Task: estimate the r2SCAN-D4//ωB97X-D3(BJ) result for the gas-phase ion-pair formation e⁻ + InEt2Cl → InEtCl⁻ + C2H5⁺ + e⁻ (remark: not checked against measurements).
Answer: thermochemical threshold energy at 0 K 8.45 eV

Task: estimate the r2SCAN result for Al,Ti-codoped polar orthorhombic (Pca2_1) HfO2 with Al on 12.5% and Ti on 6.25% of the cation sites and compensating vacancies on 3.12% of the O sites (zero stress, single Hf26Al4Ti2O62 SQS cell, homogeneous polarization switching with polar and spacer layers interchanged) (remark: not checked against measurements; the polar phase is strongly distorted).
Answer: energy of the reversed state relative to the start, with the dopants left in place 12.9 meV per formula unit and spontaneous polarization (half the charge switched along c) 38.9 μC/cm²